Calculated properties

Ti6PdSb in Pm-3; LDA (remark: doubtful: it includes the strain energy of another functional's geometry); formation energy from the elements: -0.42 eV per atom